DFT results

LDA run on Fe₂NiTe₂ (Ibam, No. 72), isolated sheet, N = 2 layers finished: magnetic moment = 1.12 Bohr magnetons per atom
PBEsol run on Ta2NbB6 (P-31m), Pb substituting for Ta, 1 in 6 finished: substitution energy = 7.97 eV
r²SCAN run on MgLaPtGe₂ (I-4m2, No. 119), neutral La on the Mg site (LaMg), 25 atoms/cell finished: avg. 1NN radial relaxation around the defect (+ outward, − inward) = 0.214 Å, displacement d_max of the most displaced host atom = 0.237 Å
PBEsol run on hexagonal close-packed nickel, (11-20) face, film thickness 3.7 Å finished: γ_surf = 2.67 J/m2 [observed: Ni (Fm-3m): mean surface energy 1.94 J/m² (at melting point, in vacuum, zero creep)]
HSE12 run on tetragonal molybdenum digermanide, Mn incorporated on the Mo sublattice (MnMo), on 1 of 9 sublattice sites finished: electronic density of states near the Fermi level (within about 0.4 eV) = 0.135 states/eV per atom, near-EF spin polarization = -37.92 %, net magnetic moment of the simulation cell (spin only) = 3.08 Bohr magnetons, maximum spin magnetic moment on a single atom = 3.948 Bohr magnetons
PBEsol run on CrIrCo₂ (Cmcm, No. 63), (001) face, film thickness 4.0 Å (remark: doubtful) finished: magnetic moment = 0.37 Bohr magnetons per atom
GW (G0W0 from HSE06) run on TlFeF₆ (R-3, No. 148) finished: computed width of the largest electronic gap close to EF = 6.083 eV, computed energy gap between occupied and unoccupied states = 6.083 eV
HSE06 run on Sr₄Ni₄SbAs₃N₂ (P1, No. 1) finished: computed band-gap energy = 0.00 eV
AM05 run on BaCuBi (P-6m2, No. 187), neutral Bi vacancy (VBi), 24 atoms/cell finished: electronic density of states near the Fermi level (within about 0.4 eV) = 0.505 states/eV per atom
r2SCAN+SOC run on Zr₂InN (R-3m, No. 166) (remark: doubtful: it includes the strain energy of another functional's geometry) finished: E_form = -1.20 eV per atom
rVV10 run on Hf₂TiTe₆ (C2/m, No. 12), isolated sheet, 1 monolayer finished: E_form = -0.59 eV per atom
GAM run on Y₂Ir₃Ga (P6₃/mmc, No. 194) (remark: doubtful: it includes the strain energy of another functional's geometry) finished: E_form = -0.65 eV per atom
HSEsol run on MnCo₂Ga₃ (P4/mmm, No. 123), (110) face, film thickness 3.9 Å finished: magnetic moment = 1.24 Bohr magnetons per atom
PBEsol run on NpPd₃ (P6₃/mmc, No. 194), (0001) face, film thickness 21.3 Å finished: average distance from each atom to its closest neighbor = 2.824 Å, extent of the slab's atomic coordinates along the surface normal = 19.13 Å, shortest interatomic distance d_min = 2.775 Å
r²SCAN run on thallous phosphate (P6₃, No. 173), Sn incorporated on the P sublattice (SnP), on 1 of 4 sublattice sites finished: substitution energy = 6.25 eV
HSE06 run on CaPt₂B₂C (I4/mmm, No. 139), neutral C vacancy (VC), relative to the pure elements, supercell of 30 atoms (remark: doubtful: it includes the strain energy of another functional's geometry) finished: E_f = 0.79 eV
LAK run on Pt₂Te₃ (R-3m, No. 166) finished: electronic density of states near the Fermi level (within about 0.4 eV) = 0.281 states/eV per atom
PET-MAD-S 1.6 (machine-learned potential) run on KNa2 (P63/mmc), neutral Na-on-K antisite, 36-atom cell, K-rich finished: E_f = 0.16 eV
LDA run on lithium chloride (P4₂/mnm, No. 136), (100) face, film thickness 13.1 Å finished: electron affinity = 2.20 eV
SCAN run on lanthanum diselenide (Immm, No. 71), (100) face, film thickness 6.4 Å (remark: doubtful: it includes the strain energy of another functional's geometry) finished: γ_surf = 0.84 J/m2
HSE12 run on YCo2BGe (I4mm), (100) surface, 7.4 Å film finished: vacuum work function = 3.66 eV
PBEsol+D3 run on AgGe₂As₃ (Cc, No. 9) finished: computed band-gap energy = 0.00 eV
HSEsol run on Ta2NbW3Mo6 (Immm), (001) surface, 13.4 Å film finished: computed band-gap energy = 0.00 eV
PBEsol run on VW₂GeSi₅ (Fmm2, No. 42), (100) face, film thickness 9.0 Å finished: γ_surf = 2.40 J/m2
r²SCAN run on Y₃CoTe (P2₁/m, No. 11) finished: lattice parameter a = 8.148 Å, lattice parameter b = 3.901 Å, unit cell dimension c = 8.513 Å, density = 5.785 g/cc, average distance from each atom to its closest neighbor = 2.858 Å, conventional unit cell angle β = 105.9 deg
HSE06 run on Mo₂IrNiGe₂ (P-4m2, No. 115), (001) face, film thickness 6.3 Å finished: electronic density of states near the Fermi level (within about 0.2 eV) = 0.288 states/eV per atom, near-EF spin polarization = 40.08 %, maximum spin magnetic moment on a single atom = 1.275 Bohr magnetons
PBEsol run on Si₄C (I4₁/amd, No. 141), (101) face, film thickness 10.4 Å finished: electronic density of states near the Fermi level (within about 0.2 eV) = 0.241 states/eV per atom
PBEsol run on Cs2TlTiCl6 (Fm-3m), Pt substituting for Ti, 1 in 4 (remark: doubtful: the cell's symmetry or starting geometry may have kept it from a lower structure) finished: net magnetic moment of the simulation cell (spin only) = 2 Bohr magnetons, maximum spin magnetic moment on a single atom = 0.642 Bohr magnetons
PET-MAD-S 1.6 (machine-learned potential) run on MgZr₂ScRu₂ (I4mm, No. 107) finished: G_Hill = 49.65 GPa, isotropic Young's modulus in the Voigt–Reuss–Hill (VRH) scheme = 126.5 GPa, largest normal-mode wavenumber at the simulation cell's Brillouin-zone center = 279.7 cm⁻¹, enthalpy of mixing ΔH_mix from the P4/mmm end members MgSc₃Ru₂ and MgZr₃Ru₂ = -27.14 meV atom⁻¹, Voigt-Reuss-Hill Poisson ratio ν_VRH = 0.274, longitudinal acoustic velocity (polycrystalline average) = 4.910 km s⁻¹
TASK run on NiAs-type magnesium telluride, (11-20) face, film thickness 10.5 Å finished: electron affinity = 2.70 eV
PET-OMat-S (machine-learned potential) run on Rh2AgSe4 (I41/amd), neutral Ag-on-Rh antisite, 28-atom cell, from the pure elements finished: E_f = 1.46 eV
PBEsol run on Be₂Ge₂PSbAs₂ (C2, No. 5) finished: polycrystalline shear wave velocity = 3.267 km s⁻¹, Debye temperature from elastic constants = 394.9 K